Calculated properties

[PBE+D3(BJ)] monoclinic Li2Nb4O11 (C2/m) (remark: doubtful): hole mass (harmonic mean over directions) = 2.382 m_e
[GLLB-SC] trigonal Sc2Ge2Se5 (P-3m1): hole mass (harmonic mean over directions) = 0.459 m_e
[r2SCAN] In2GaAlN4 (Pm): hole mass (harmonic mean over directions) = 0.413 m_e
[LDA] orthorhombic BaSrZr2O6 (Amm2), +0.75% strain applied along the [010] axis: hole mass (harmonic mean over directions) = 1.244 m_e